Formula, Symmetry, Case, Method, Remark, Result
RuPtNi3Al5, P4mm, "(110) surface, 4.2 Å film", HSE12, doubtful: it includes the strain energy of another functional's geometry, γ_surf 1.92 J m⁻²
LaTa2Ru3, "P4/mmm, no. 123", "neutral Ru_i defect, 24-atom supercell", rev-vdW-DF2, -, density of states N(E) averaged over approximately EF ± 0.4 eV 0.638 states/eV per atom
TaBSe, "R-3m, no. 166", "2D sheet, 2-layer slab", DFT (r2SCAN), doubtful, vacuum work function 4.85 eV
Ca2Mg3Ag, "P6_3/mmc, no. 194", -, PET-OMat-S (machine-learned potential), -, mean atomic volume 26.1 Å³/atom